First-principles data

r2SCAN gives an O atom (neighbours In at 2.09 Å (which has 5 O), In at 2.20 Å (6 O), In at 2.36 Å (5 O), In at 2.50 Å (6 O); 3.47 Å from the defect) at an O vacancy holding one H (charge 0; as H on metal; the missing O was bonded to 1 In, 1 Ga and 2 Zn; nearest metals Zn at 1.7 Å, In at 2.1 Å, Ga at 2.3 Å, Zn at 2.4 Å and In at 3.4 Å) in a-InGaZnO4 (cooling rate 270 K/ps) (remark: a learned potential made the glass; it may ionize in a larger cell; this form is never the stable one in HSE06) a site-projected s spin magnetisation (PAW sphere) of 0.005 electrons and a p-orbital spin population in the atom's PAW sphere of 0.042 electrons.